Computed values

compound  case  functional  remark  result
Si(110) surface with all other surface sites capped by H  reaction F* + H* → HF(g) (recombinative desorption) at two top atoms that face each other across a trough (Ge-F and Ge-H), 1.25 nm² surface cell  RPBE//r2SCAN+rVV10  not checked against measurements  reaction energy including product desorption 1.70 eV; reaction energy ΔE before by-product desorption, products adsorbed 1.66 eV; energy required to desorb the gaseous product 0.04 eV
splitting of chemisorbed AlClF into adsorbed AlCl and a fluorine adatom on Al-terminated Ni2Al3(10-11)  -  r2SCAN+rVV10//rev-vdW-DF2  this method puts whole depositions too far uphill  Δ_rE for separately adsorbed species -0.33 eV
Al(N(CH3)2)2* + ZrI4* → Al(N(CH3)2)2I* + ZrI3* on Al-terminated D0_23 ZrAl3(110)  -  r2SCAN+rVV10//rev-vdW-DF2  this method puts whole depositions too far uphill  Δ_rE for separately adsorbed species 0.14 eV
SiO2(0001) (α-quartz, 9.7 geminal SiOH/nm²)  etch step (*O)2SiF2 + HCl(g) + NH3(g) → (*O)SiClF2 + *OH + NH3(g) (HCl breaking the Si-O back bond, with NH3 as the proton's relay), 1.44 nm² surface cell  HSE06-D3(BJ)//r2SCAN+rVV10 with a ωB97M-V cluster correction  not checked against measurements  reaction energy from separated reactants to separated products 0.70 eV; reaction energy ΔE_r (free reactants to adsorbed products, desorption excluded) 0.19 eV
bond scission of adsorbed H2O2 that gives OOH* and H* on platinum (111)  -  r2SCAN+rVV10//rev-vdW-DF2  not checked against measurements  Δ_rE for separately adsorbed species 0.01 eV
α-AlF3(01-12), 5c site  ligand transfer F* + AlCl(CH3)2 → Cl* + AlF(CH3)2, which hands Cl to a top Al atom (originally bonded to 5 F; already with 2 Cl in place of as many F), 1.92 nm² surface cell  HSE06-D3(BJ)//r2SCAN+rVV10  not checked against measurements; other bonds change too; the ligand ends on another atom  reaction energy from the separated reactants to the separated products 0.60 eV; E_des(product) 1.38 eV
vitreous Nb2O5  reaction Nb-O + H2 → Nb-H + H-O of one molecule with one Nb-O bond, 3 typical bonds, averaged  r2SCAN on r2SCAN+rVV10 geometries  the same calculation in r2SCAN+rVV10 missed its lab check on reaction energies; a learned potential made the glass; the search is unsure in glasses with a metal; reducing the cations instead may be far more favourable; at some sites the attacked bond doesn't fully break  product-state energy with the free molecule plus empty glass as the zero of energy (negative = more stable) 1.23 eV
reaction Mo(N(CH3)2)4* → Mo(N(CH3)2)3* + N(CH3)2* on Si-terminated tetragonal MoSi2(112) precovered with 1.2 N(CH3)2 per nm²  surface cell area 1.65 nm²  optB88-vdW//rev-vdW-DF2  this method puts whole depositions too far uphill  Δ_rE for separately adsorbed species -2.29 eV